{"compound": "Ta2Se3", "space_group": "P21/m", "system": "+1.5% biaxial strain in the (100) plane", "method": "AM05", "density of states within about 0.2 eV of the Fermi energy [states/eV per atom]": 0.458}
{"compound": "monoclinic Zn2RbBr5", "space_group": "C2", "method": "DFT (PBEsol)", "effective mass of electrons [m0]": 0.34}
{"compound": "trigonal CdPb2Br6", "space_group": "P-31m", "system": "[11-20] axis strained uniaxially by -1%", "method": "DSH", "computed lowest direct bandgap [eV]": 4.387}
{"compound": "orthorhombic Al4CuNiCo2", "space_group": "Pmm2", "method": "r2SCAN meta-GGA", "wavenumber of the lowest-lying optical phonon at the Brillouin zone centre (negative if imaginary) [cm^-1]": 72.15}
{"compound": "Pb2Sc2O5", "space_group": "C2/m", "method": "DFT (PBEsol)", "V/N [Å^3/atom]": 15.3}
{"compound": "trigonal Pt2Sn2TiS10", "space_group": "P3m1", "system": "with the lattice vectors of TiSn2Pt2Se10", "method": "DFT-LDA", "computed lowest direct bandgap [eV]": 0.318}
{"compound": "Ag8Sn", "space_group": "I4/mmm", "method": "PET-OMat-S (machine-learned potential)", "compression modulus [GPa]": 82}
{"compound": "trigonal Hf3S2Se2Te2", "space_group": "P3m1", "system": "applied [1-100]–[0001] shear of +5.4%", "method": "v2-sregTM", "density of states within about 0.2 eV of the Fermi energy [states/eV per atom]": 0.192}